At the DD-PBE0 on HSE06 geometries level, a Li_i-Li_Ga pair in GaN (charge 0, spin 1/2, about Cs symmetry, nucleus: Li with 3 N at 1.96 to 2.05 Å, 1 Li at 2.03 Å and 4 Ga at 2.43 to 2.62 Å, part of the defect, 1.96 Å from the atom with the most spin) shows an isotropic HFCC of ⁷Li of 8.65 MHz, an anisotropic ⁷Li hyperfine constant b (A∥ = a + 2b) of 3.89 MHz, a ⁷Li quadrupolar coupling constant CQ of -0.26 MHz and a net spin within the atom's Voronoi cell of 0.026 electrons.
According to HSE06 hybrid DFT, a S_O-Li_Ga pair in β-Ga2O3 (charge -1, spin 1/2, on the Ga site with 4 O at a mean 1.84 Å and the O site with 3 Ga at a mean 1.91 Å, about Cs symmetry, nucleus: Li with 3 O at 1.82 to 1.83 Å and 1 S at 2.37 Å, part of the defect, 2.37 Å from the atom with the most spin) (remark: this charge is never the stable one) has an isotropic HFCC of ⁷Li of -2.12 MHz, an anisotropic ⁷Li hyperfine constant b (A∥ = a + 2b) of 1.69 MHz, a ⁷Li quadrupolar coupling constant CQ of -0.38 MHz, a ηQ of 0.20 and a net spin within the atom's Voronoi cell of 0.009 electrons.